DFT results

La2CuNiO6 in C2/m by r2SCAN meta-GGA → cell volume per atom 11 Å^3/atom
LiZn5Ta5O17(SO4) in Cc by r2SCANh → cell volume per atom 13 Å^3/atom
La16Ni7VO24F16 in P-1 by r2SCAN+U → cell volume per atom 14 Å^3/atom
monoclinic Na3Sc7Zr3S15 in Cm, No. 8 by r2SCAN meta-GGA → cell volume per atom 21 Å^3/atom
tetragonal MgAs2 in I4122, No. 98 by r2SCAN+rVV10 → cell volume per atom 24 Å^3/atom
rhombohedral Sc5Ta2C6F2 in R-3m, No. 166 by r2SCAN meta-GGA → cell volume per atom 12 Å^3/atom
Al2F7 in R3m by r2SCAN meta-GGA → cell volume per atom 13 Å^3/atom
triclinic ordered Na1.5Li0.5W2MoSe4 in P-1, No. 2 by r2SCANh → cell volume per atom 20 Å^3/atom
monoclinic Na2CaAl2SiO4(PO4)2 in Cc, No. 9 by r2SCAN meta-GGA → cell volume per atom 11 Å^3/atom
monoclinic Li4Sc3Zr7Ir8Cu3Sn6Sb4 in Pm, No. 6 by r2SCAN meta-GGA → cell volume per atom 19 Å^3/atom
hexagonal ZrTaPd6 in P63/mmc, No. 194 by r2SCAN meta-GGA → cell volume per atom 16 Å^3/atom
trigonal B17AsN18 in P3m1, No. 156 by HSE06+D3 → cell volume per atom 10 Å^3/atom
trigonal Sb3SeBr7 in P3m1, No. 156 by optB86b-vdW → cell volume per atom 32 Å^3/atom
tetragonal Co8Pt16BP3 in P4/mmm, No. 123 by r2SCAN meta-GGA → cell volume per atom 14 Å^3/atom
orthorhombic W2MoSe3S3 in Cmc21, No. 36 by r2SCAN+rVV10 → cell volume per atom 19 Å^3/atom
tetragonal V6WO14 in P42/mnm, No. 136 by r2SCAN meta-GGA → cell volume per atom 10 Å^3/atom
orthorhombic LiYGe in Pnma, No. 62 by r2SCAN meta-GGA → cell volume per atom 20 Å^3/atom
Y2ScO3(OH)Se in R-3m by r2SCAN+rVV10 → cell volume per atom 14 Å^3/atom
NaVN2 in R32 by r2SCAN meta-GGA → cell volume per atom 16 Å^3/atom
orthorhombic Zn2(NH3)Se2 in Pmn21, No. 31 by r2SCAN+rVV10 → cell volume per atom 15 Å^3/atom
hexagonal KB4CN3 in P63/mmc, No. 194 by r2SCAN meta-GGA → cell volume per atom 13 Å^3/atom
cubic CaYPd6B in F-43m, No. 216 by r2SCAN meta-GGA → cell volume per atom 16 Å^3/atom
tetragonal Si29S in I-4, No. 82 by r2SCAN meta-GGA → cell volume per atom 20 Å^3/atom
tetragonal CsTa4Ni20Cu4Te4 in P4/mmm, No. 123 by r2SCAN+rVV10 → cell volume per atom 16 Å^3/atom
tetragonal Ni7Te in I4/m, No. 87 by r2SCAN meta-GGA → cell volume per atom 13 Å^3/atom
tetragonal CaAu5Al in I-4m2, No. 119 by r2SCAN meta-GGA → cell volume per atom 19 Å^3/atom
TaNbS4 in Pm by r2SCAN+rVV10 → cell volume per atom 20 Å^3/atom
rhombohedral ordered K0.75Na0.25LaO2 in R3m, No. 160 by r2SCAN meta-GGA → cell volume per atom 18 Å^3/atom
triclinic InMo2O4 in P-1, No. 2 by r2SCAN+rVV10 → cell volume per atom 14 Å^3/atom
monoclinic Lu2SiO4(O2) in C2/c, No. 15 by r2SCAN meta-GGA → cell volume per atom 12 Å^3/atom
triclinic ScI4 in P-1, No. 2 by vdW-DF-cx → cell volume per atom 42 Å^3/atom
monoclinic Sr2CdWO6 in P21/c, No. 14 by r2SCAN+rVV10 → cell volume per atom 14 Å^3/atom